First-principles data

formula, symmetry, method, mean atomic volume [Å³ per atom]
monoclinic MnCuF4, P2_1/c, r2SCAN+U, 11
trigonal Mg4Li2GeAs2, P3m1, DFT (r2SCAN), 20